Calculated properties

transition-state theory on r2SCAN+rVV10 predicts that tricarbonyl(2,3-dimethylbutadiene)ruthenium adsorbed on a full inhibitor layer of butanal (bound by butanal → C4H7O* + ½ H2; 5.6 per nm²) on bare (100) face of TiN (1.78 nm² cell) (remark: not checked against measurements; with estimated vibrations) has a log10 k_des (k_des in s⁻¹) for desorption of the intact molecule at 150 °C of 12.5.

PBEsol ΔSCF on r2SCAN+rVV10 geometries gives a surface Co atom (bonded to 9 Co, and to C and N of the adsorbate; level with the adsorbate-free surface's top heavy atom) beside the adsorbed product of the step aniline → NHPh* + H* (aniline dissociates at a bond to H) on pristine Co(0001) (coverage 1.19 per nm²) (remark: its lab check passed, but had no case like this; the product may have lower forms; about the mean of a spin-split line) a ΔE_B(Co 2p3/2) relative to the substrate line of -0.18 eV.

ωB97M-V/SMD//B3LYP-D4 gives the second intermediate in the aqueous cleavage of the Si-Si bond of Si(OH)2-Si on an edge of a ten-atom cage cut from silicon and capped with H, as on a (100) face (a cluster model of silicon) by OH⁻ (3 further explicit waters, etchant at 1 mol/L, associative path; at this point: with the bond broken and a new group on the center) an IAO-derived charge of the silicon center of 1.58 e and an IAO partial charge of the leaving silicon atom of -0.43 e.

DFT (r2SCAN) gives the H–O complex (H_i–O_i) in monoclinic hafnium oxide in P2_1/c, No. 14 (in its lowest form at each charge) (remark: the pair may not be bound; one charge would lose its carrier to a band; not checked against measurements) an ε(2+/+) − E_v of -0.04 eV, a pressure dependence of the (+2/+1) level above E_V, d(E_T − E_V)/dP of -34 meV/GPa and a d[E_C − ε(+2/+1)]/dP of 39 meV/GPa.

transition-state theory on rev-vdW-DF2//r2SCAN+rVV10 gives the reaction Mo(NtBu)2(NMe2)2 → Mo(NtBu)(NMe2)2* + NtBu* (Mo(NtBu)2(NMe2)2 = bis(tert-butylimido)bis(dimethylamido)molybdenum) at a full inhibitor layer of acetylacetone (enol) (bound by Hacac → C5H7O2* + ½ H2; 2.7 per nm²), less one molecule per cell, on bare W(110) surface (1.48 nm² cell, gas at 10 Pa) (remark: not checked against measurements; the inhibitors move aside, over an unknown barrier; with estimated vibrations) a log10 of the rate constant from the adsorbed state in s⁻¹ at 250 °C of -1.5.

PBEsol (partly with r2SCAN force constants) + T-matrix and Boltzmann transport gives F on As's site in zinc-blende AlAs in F-43m (neutral, F relaxed off the site, like an interstitial beside a vacancy, 1e20 defects/cm³) (remark: the same calculation in r2SCAN missed its lab check) a κ_ph at T = 200 K of 32.1 W/m-K, a κ_ph at T = 400 K of 19.6 W/m-K and a κ_ph at T = 600 K of 14.4 W/m-K.

rev-vdW-DF2//r2SCAN+rVV10 gives the reaction AlBr* + F* + HBr(g) → AlBr2* + HF(g) at a top Al atom (originally bonded to 4 F and 2 O) on amorphous AlOF (in a rebuilt form of the surface, 1.39 nm² cell) (remark: not checked against measurements; a state may be metastable; one site of one small amorphous model) a reaction energy of the ligand's uptake of 0.53 eV.

optB88-vdW//rev-vdW-DF2 predicts that the reaction Mo(N(CH3)2)2* → Mo(CH3NCH2)(N(CH3)2)* + H* on Mo/N-terminated β-Mo2N(001) (remark: the same calculation in rev-vdW-DF2 missed its lab check; the barrier may be too low, as DFT didn't follow the whole path) has an activation barrier relative to the adsorbed reactant of 0.73 eV.